Compound & Case & Functional & Remark & Result \\
\hline
H-transfer step from adsorbed CH₃CCHC(CH₂)O to the Mo(321) surface, CH₃CCHC(CH₂)O* → CH₃CCHC(CH)O* + H* & - & harmonic transition-state theory on rev-vdW-DF2 & this method missed its lab check on barriers & decadic logarithm of the forward rate coefficient in s⁻¹ at 200 °C 6.6; decadic logarithm of the forward rate coefficient in s⁻¹ at 300 °C 7.7; decadic logarithm of the forward rate coefficient in s⁻¹ at 400 °C 8.5; log10 of the reverse reaction rate per site in s⁻¹ at unit coverages and 300 °C 3.0 \\
amorphous SiO₂ surface bearing 4.1 OH groups per nm² & reaction O-[C4H12NSi]* + HfCp(OMe)3 → O-Hf(C5H5)(OMe)2* + [C4H12NSi]OMe (HfCp(OMe)3 = (cyclopentadienyl)trimethoxohafnium) at a full inhibitor layer of bis(dimethylamino)dimethylsilane (bound by SiMe2(NMe2)2 + H* → SiC4H12N* + C2H7N; 2.1 per nm²), less one molecule per cell,, surface cell area 1.45 nm², p = 10 Pa & transition-state theory on optB88-vdW//r2SCAN+rVV10 & not checked against measurements; from a constrained structure, not a true saddle; one patch of a glass that a learned potential made; the reference layer relaxed to a lower form; the slab has a lower form; with estimated vibrations & log10(r_net / s⁻¹) per site at 150 °C, competing reactions neglected -11.5; log10(r_net / s⁻¹) per site at 250 °C, competing reactions neglected -10.3; log10(r_net / s⁻¹) per site at 350 °C, competing reactions neglected -9.5 \\